Computed values

When an Al–Ge defect pair (Al<sub>Zr</sub>–Ge<sub>Zr</sub>) in monoclinic ZrO<sub>2</sub> in P2<sub>1</sub>/c (charge 0, spin 1/2, about C1 symmetry, nucleus: O with 1 Al at 1.88 Å and 2 Zr at 2.02 to 2.15 Å, 2.61 Å from the atom with the most spin) is calculated with DFT-HSE06 (remark: a lower, rearranged state exists), the smallest-magnitude principal value of the ¹⁷O hyperfine tensor is 0.88 MHz, the ¹⁷O principal hyperfine coupling constant (middle by magnitude) is 0.92 MHz, the ¹⁷O principal hyperfine coupling constant (largest in magnitude) is -9.49 MHz and the core-polarisation term of the isotropic ¹⁷O HFCC is 2.57 MHz.
When a vacant Ge site near the boundary between GeO<sub>2</sub> and a Ge(001) substrate (7.9 Å into the Ge from interface 1, Ge coordination 4) is calculated with DFT-HSE06 (remark: one site in one model; this method missed its lab check), the isotropic 73Ge hyperfine parameter at the most spin-polarized atom in charge state +1 is -143.6 MHz.
We ran r2SCAN-D4/SMD//B3LYP-D4 on the rupture of the Si–N linkage upon H<sub>2</sub>PO<sub>4</sub>⁻ attack on Si(NH<sub>2</sub>)F<sub>2</sub>–N(SiH<sub>3</sub>)<sub>2</sub> (a molecular model of silicon nitride) in aqueous media (plus 3 explicit H2O, etchant conc. 1 M, proceeding associatively) (remark: this method missed its lab check; rough, as its top isn't a saddle; ωB97M-V's Si-N barriers are far below those from measured etch rates) and found that its overall free-energy barrier ΔG‡ (25 °C, largest climb from the reactants or any earlier minimum) is 26.6 kJ mol⁻¹ and its log10 of the reaction rate per bond in 1/s from the Eyring equation at 25 °C with 1 M etchant is 8.1.
We ran G0W0@ωB97X-D3(BJ)//ωB97X-D3(BJ) on gaseous CrCl3 (name: chromium trichloride) (remark: not checked against measurements) and found that its ionisation energy of occupied level 7, counted from the highest, degenerate levels grouped is 12.9 eV, its ionisation energy of occupied level 8, counted from the highest, degenerate levels grouped is 13.5 eV, its ionisation energy of occupied level 9, counted from the highest, degenerate levels grouped is 13.5 eV, its ionisation energy of occupied level 10, counted from the highest, degenerate levels grouped is 13.9 eV, its ionisation energy of occupied level 11, counted from the highest, degenerate levels grouped is 14.2 eV and its ionisation energy of occupied level 12, counted from the highest, degenerate levels grouped is 14.3 eV.
When an O vacancy with 2 N in place of 2 O beside it near the interface of HfO2 on Si(001) (a-HfO<sub>2</sub> region, 0.3 Å from interface 1 (top face of Si(001) facing HfO<sub>2</sub>)) is calculated with DFT-HSE06 (remark: one site in one model; shallow levels aren't counted; the defect moves or rebonds away from this site; includes a wider rearrangement of the stack), the Fermi-level-independent charge state within the band gap of Si is 0.00 e.
We ran rev-vdW-DF2 on r2SCAN+rVV10 geometries on the reaction Si-O + H2S → Si-SH + H-O of one molecule with one Si-O bond in amorphous La2Si2O7 (at one typical bond) (remark: barely checked against measurements; a learned potential made the glass; probably about 0.2 eV too low, to judge by coupled cluster on molecules; the search is unsure in glasses with a metal; many such bonds gave no path; a higher saddle may lie on the way) and found that its saddle-point energy (isolated molecule + pristine glass taken as zero) is 2.41 eV.
When Ar trapped at a vacancy of W in WN in Pm-3m (Ar coordinated by 3 W and 7 N, host N displaced from the lattice sites) is calculated with DFT-r2SCAN, the Ar Bader charge is -0.08 e and the Ar Bader volume is 15.4 Å^3.
We ran HSE06 + one-dimensional multiphonon theory on P on Ge's site next to P on Ge's site in diamond-cubic Ge in Fd-3m (net spin 0 μB at charge +2 and 1 μB at charge +1) (remark: the pair isn't bound at some charges; from an extrapolated curve; such values missed their lab check badly, and real capture can be far faster) and found that its electron trapping cross-section at 300 K, direct multiphonon mechanism, trap charge +2 before capture is 3.2e-14 cm², its electron trapping cross-section at 150 K, direct multiphonon mechanism, trap charge +2 before capture is 1.6e-14 cm², its electron trapping cross-section at 450 K, direct multiphonon mechanism, trap charge +2 before capture is 4.6e-14 cm², its direct multiphonon electron capture coefficient at 300 K for the defect in charge state +2 is 8.1e-07 cm³/s and its apparent activation energy for thermally activated electron capture, from σ<sub>n</sub>(T) near 300 K, capture at charge +2 is 0.03 eV.
We ran r2SCAN+rVV10 on rescaled rev-vdW-DF2 geometries on subsurface interstitial H under the N-terminated ε-TaN(10-11) surface (the most weakly bound atom of an adsorbed layer of 9.5 H atoms/nm² (8 per cell), with the others left on the surface, most stable site up to 2.15 Å deep) (remark: the same calculation in rev-vdW-DF2 missed its lab check on pure metals) and found that its relative energy vs. surface H is 0.81 eV.
When a Br atom occupying a P lattice site (Br<sub>P</sub>) in GaAl<sub>3</sub>P<sub>4</sub> in P-43m (ordered phase of the alloy) is calculated with DFT-HSE06, the nearest-neighbour Br–Al distance, charge state +1 is 2.58 Å, the Δr(Br) from the lattice site, q = +1 is 0.07 Å, the nearest-neighbour Br–Al distance, charge state 0 is 2.57 Å and the Δr(Br) from the lattice site, q = 0 is 0.05 Å.
We ran PBEsol ΔSCF on r2SCAN+rVV10 geometries on a C atom (in C2H7Cl2HfN2; bonded to 3 H and N; one of 2 alike) of the adsorbed product of the step O-HfCl3* + Me2NNH2 → O-HfCl2(NHNMe2)* + HCl (earlier: HfCl4 binds at O-H and loses Cl as HCl) on low-cristobalite SiO<sub>2</sub> (101) facet terminated by single silanols at 4.9/nm² (adsorbate coverage of 0.61 per nm²) (remark: not checked against measurements; the product may have lower forms) and found that its core-level C 1s binding-energy shift (relative to C bonded to 3 H and N in gaseous Me2NNH2, a mean over 2 such atoms) is -0.50 eV.
We ran r2SCAN+rVV10 on an I atom (bonded to Si; accepting an H bond from O; one of 3 alike) of intact adsorbed SiI4 on amorphous HfO<sub>2</sub> bearing 6.7 OH groups per square nanometer (adsorbate coverage of 0.84 per nm²) (remark: one small patch, and a learned potential made the glass; at best metastable, as a reacted form is lower) and found that its r(I-Si) is 2.69 Å, its d(H···A) of the H-bond accepted from O is 2.88 Å and its z − z(top heavy atom of the adsorbate-free surface) is 0.5 Å.
We ran LAK on r2SCAN geometries on an O atom (bonded to 3 Ga; 3.09 Å from the defect) at an O vacancy (charge 0; the missing O was bonded to 1 In, 1 Ga and 1 Zn; nearest metals Ga at 1.5 Å, In at 1.6 Å, Zn at 2.2 Å, Ga at 3.3 Å and Ga at 3.6 Å) in amorphous In-Ga-Zn oxide (In:Ga:Zn = 1:4:1) (remark: such values missed their lab check; a learned potential made the glass) and found that its oxygen-17 quadrupolar coupling C_Q is 5.18 MHz.
We ran DFT-r2SCAN on an interstitial K atom (K<sub>i</sub>) in GaAl<sub>7</sub>N<sub>8</sub> in Cm (ordered phase of the alloy) (remark: this charge state isn't settled) and found that its Q<sub>Bader</sub>(K), q = +1 is 0.62 e and its Q<sub>Bader</sub>(K), q = -1 is 0.62 e.
We ran harmonic transition-state theory on optB88-vdW//rev-vdW-DF2 on SiH<sub>2</sub>I<sub>2</sub>(a) → SiHI<sub>2</sub>(a) + H(a) on Si-terminated t-WSi<sub>2</sub>(112) predosed to a coverage of 5.6 I atoms/nm² (in-plane cell area 1.24 nm²) (remark: the same calculation in rev-vdW-DF2 missed its lab check on clean surfaces' barriers; the surface itself rearranges; the layer has a lower arrangement that the search missed; the barrier may be too high, as the path starts above the reactants' lowest state; the layer rearranges into a higher form than its reference, and a lower one may exist; may include a further rebuilding of the surface; a lower path, on which other bonds change too, may exist) and found that its log10(k<sub>1</sub>/s⁻¹), forward step, T = 200 °C is -12.7, its log10(k<sub>1</sub>/s⁻¹), forward step, T = 300 °C is -8.3 and its log10(k<sub>1</sub>/s⁻¹), forward step, T = 400 °C is -5.2.
When polar orthorhombic (Pca21) HfO<sub>2</sub> with Sr on 3.12% of the cation sites and compensating vacancies on 1.56% of the O sites (biaxially strained (+2%) (001) film, single Hf<sub>31</sub>SrO<sub>63</sub> SQS, coherent polarization reversal by exchange of the polar and nonpolar spacer layers) is calculated with DFT-PBEsol (remark: not checked against measurements), the ΔE<sub>sw</sub> (switching barrier) is 17.7 meV per formula unit, the E<sub>reversed</sub> − E<sub>initial</sub> (dopants fixed in place) is 12.8 meV per formula unit and the P<sub>sp</sub> (half the switching charge along c) is 42.7 μC/cm2.
We ran r2SCAN+rVV10//rev-vdW-DF2 on the reaction HfH(NH2)CpCl* → Hf(NH2)CpCl* + H* on Hf/N-terminated HfN(100) (remark: this method puts whole depositions too far uphill) and found that its surface reaction energy ΔE, each adsorbate in its own cell is 0.73 eV.
We ran r2SCAN ΔSCF on Sn on In's site next to a vacancy of P in zinc-blende InP in F-43m (charge 0, atom: P with 3 In at 2.56 to 2.57 Å and 1 Sn at 2.64 Å, 2.6 Å from the defect) (remark: such values missed their lab check, which had only other elements; one k-point can split like atoms by about 0.3 eV) and found that its binding-energy shift of the P 2p photoemission peak from its position in the defect-free material is -0.03 eV, its initial-state component of the phosphorus 2p XPS chemical shift, referenced to the defect-free host is 0.04 eV and its final-state relaxation contribution to the P 2p BE shift from the perfect-lattice value is -0.07 eV.
When a N atom occupying an O lattice site (N<sub>O</sub>) in anatase TiO<sub>2</sub> (M<sub>tot</sub> = 0 μ_B at q = +7, M<sub>tot</sub> = 1 μ_B at q = +6) is calculated with DD-r2SCAN (remark: it has rearranged away from the named sites; the same atoms are lower as another defect; one charge is never the lowest (negative U); an unsure charge correction), the (6+/7+) charge transition level above the VBM is 1.95 eV and the (6+/7+) charge transition level below the CBM is 2.02 eV.
We ran CCSD(T)//ωB97X-D3(BJ) on the gas-phase dissociative electron attachment e⁻ + Ru(NMe2)2 → Ru(NMe2) + NMe2⁻ (remark: not checked against measurements) and found that its reaction threshold energy from thermochemistry at 0 K is 2.59 eV.
When indium-doped wurtzite GaN (8.33% of cation sites) ((0001) film, -2% biaxial strain, one Ga<sub>44</sub>In<sub>4</sub>N<sub>48</sub> SQS, lowest-barrier unconstrained switching path found, 48 f.u.) is calculated with r2SCAN+rVV10, the transition-state volume per cation is 23.11 Å^3, the c/a ratio in the transition-state geometry is 1.719 and the calculated electronic band gap (at the transition state) is 2.09 eV.
We ran PBE0-D3(BJ)/SMD//B3LYP-D4 on splitting of Si(CH<sub>3</sub>)<sub>2</sub>(OH)–OSiH<sub>3</sub> (a cluster mimicking low-k organosilica) at the Si–O bond by H<sub>2</sub>PO<sub>4</sub>⁻ under aqueous conditions (plus 3 explicit H2O, etchant conc. 1 M, proceeding associatively) (remark: this method missed its lab check; the change with temperature is unreliable) and found that its log10 of the reaction rate per bond in 1/s from the Eyring equation at 80 °C with 1 M etchant is -3.2 and its log10 of the reaction rate per bond in 1/s from the Eyring equation at 160 °C with 1 M etchant is -2.0.
We ran PBEsol on r2SCAN geometries on interstitial Si in NbC in Fm-3m (remark: not checked against measurements; the ideal crystal is unstable in this method) and found that its solution energy of Si relative to bulk Si is 6.05 eV.
When Sn(OH)–OSnOH + H2O (aqueous Sn–O cleavage, SnO cluster model) (pure-water hydrolysis, 3 explicit water molecules added) is calculated with ωB97M-V/C-PCM//B3LYP-D4 (remark: this method missed its lab check; rough, as its top isn't a saddle; the metal has fewer neighbors than in many solids, so may react far more easily than its film; the metal may hold too few waters; ωB97M-V's barriers on metals are below measured ones; forms with a further bridge, which can be much lower, were left out), the overall free-energy barrier ΔG‡ (25 °C, largest climb from the reactants or any earlier minimum) is 20.9 kJ mol⁻¹ and the base-10 logarithm of the per-bond Eyring rate (s⁻¹) in neat water at 25 °C is 9.1.
We ran DFT-HSE06 on interstitial oxygen near the interfaces of SiO<sub>2</sub> with the two polar faces of Al<sub>0.25</sub>Ga<sub>0.75</sub>N (2.4 Å into the Al0.25Ga0.75N from interface 2, the N face, (000-1), of Al0.25Ga0.75N against SiO2, bonded to 2 Al + 2 Ga at charge +2, bonded to 2 Al + 1 Ga at charge -2) (remark: one site in one model; includes a wider rearrangement of the stack; the defect moves or rebonds away from this site; its depth differs with its charge; this method missed its lab check) and found that its U_eff = E(q+1) + E(q−1) − 2E(q) at q = +1 is -0.20 eV and its U_eff = E(q+1) + E(q−1) − 2E(q) at q = 0 is 1.54 eV.
When a surface O atom (bonded to 2 Al; accepting an H bond from F, accepting an H bond from O; level with the adsorbate-free surface's top heavy atom) beside reacted atomic F (turned into HF (with H from the slab, with no bond to the surface)) on hydroxyl-terminated α-Al<sub>2</sub>O<sub>3</sub>(0001) at a bridging OH coverage of 15.3 nm⁻² (adsorbate coverage of 0.73 per nm²) is calculated with r2SCAN on r2SCAN+rVV10 geometries (remark: other products may be lower; less sure, as electrons probably drifted into a level that the hole pulls down), the net Bader charge of the core-ionized oxygen atom, core-hole charge included is -0.88 e and the μ<sub>spin</sub>(O) with the core hole is 0.02 μB.
We ran DFT-r2SCAN on a S atom occupying a Si lattice site (S<sub>Si</sub>) in zincblende SiGe (ordered alloy, 0 charge state, T<sub>d</sub> symmetry) (remark: the cell may be too small; may depend on the cell's size and k-points) and found that its average S–Ge bond length over 4 bonds to the defect S is 2.524 Å and its total spin moment m<sub>spin</sub> is 0 μB.
When an ordered monolayer of the phosphonic acid C6H7O3P (R-PO(OH)2 → RPO3* + H2, R = phenyl) on bare Pt(111) (3.75 molecules per nm², 1 per cell) is calculated with rev-vdW-DF2 (remark: not checked against measurements), the grafting energy per molecule from the vapour onto the ungrafted surface (favourable when negative) is -0.14 eV, the energy change per unit area on reaction of the gas with the uncoated surface (negative if energy is released) is -0.5 eV/nm² and the φ (uncoated substrate) is 5.99 eV.
When an As–Ca defect pair (As<sub>N</sub>–Ca<sub>Ga</sub>) in hexagonal GaN (most favourable atomic arrangement for each defect charge) is calculated with DFT-HSE06 (remark: not checked against measurements), the V<sub>rel</sub> (q = 0) is 26.8 Å^3, the slope of the defect formation energy versus biaxial strain in the (001) plane (tensile positive) for charge state 0 is -690 meV/% and the ∂E<sub>form</sub>/∂ε for [100] uniaxial loading with free lateral relaxation, tensile strain positive, charge 0 is -235 meV/%.
We ran r2SCAN+rVV10 on a gain peak (mostly the rock of CH3 bonded to N) in the infrared difference spectrum (after less before, reacting groups only, field normal to the surface, 20 cm-1 line width) of the step Hf(NEtMe)4 → Hf(NEtMe)3* + NEtMe* on clean Si(100)-p(2×2) with buckled dimers (in-plane cell area of 1.2 nm²) (remark: not checked against measurements; the product may have lower forms) and found that its per-cell gain in infrared absorption intensity, given as that of one equally tall line is 9.8 km/mol.
When the band of the bend of OH bonded to Al (mixed with the Al-O stretch of OH bonded to Al; one mode per cell) at the reacting site after the step O-H* + SiMe3(NMe2) → O-SiMe3* + HNMe2 on (10-10) surface of AlN with one OH group bonded to each outermost aluminum and one hydrogen atom to each outermost nitrogen (in-plane cell area of 0.9 nm²) is calculated with DFT-PBEsol (remark: not checked against measurements; the product may have lower forms; rough, from few k-points), the IR intensity per cell summed over both in-plane directions is 110 km/mol.
When an Al–F defect pair (Al<sub>Si</sub>–F<sub>i</sub>) in 4H-SiC (hexagonal Si site, spin moment 1 μB in charge state -1 and 0 μB in charge state -2) is calculated with DD-r2SCAN + one-dimensional multiphonon theory with HSE06 coupling (remark: one charge is never the lowest (negative U); the pair isn't bound at some charges; from an extrapolated curve; near or past the s-wave limit, so it only shows fast capture; such values missed their lab check badly, and real capture can be far faster), the hole capture cross-section σ<sub>p</sub> at 300 K via direct multiphonon emission, defect charge q = -2 before capture is 1.6e-13 cm².